First-principles data

With HSE06 on r²SCAN geometries, we obtain for a Ga atom (neighbours O at 1.81, 1.90, 1.92 and 2.03 Å; nearest metal Ga at 2.84 Å; 2.18 Å from the defect) at an O vacancy with one H 2.1 Å away (charge 0; as H on metal; the missing O was bonded to 2 Ga; the metals nearest to the vacant site are Ga at 1.2 Å, Ga at 2.2 Å, Ga at 3.2 Å, Ga at 3.5 Å and Ga at 3.5 Å) in am-Ga2O3 (remark: not checked against measurements; a learned potential made the glass; this method's Ga and In couplings were 30 to 70% too small in two measured radicals; the isotropic part lacks core polarization; this form is never the stable one in HSE06) an A_iso(⁶⁹Ga) of 191 MHz, a principal ⁶⁹Ga hyperfine coupling constant of smallest magnitude of 176 MHz, an intermediate-magnitude principal value of the ⁶⁹Ga hyperfine tensor of 179 MHz and a principal ⁶⁹Ga hyperfine coupling constant of largest magnitude of 218 MHz.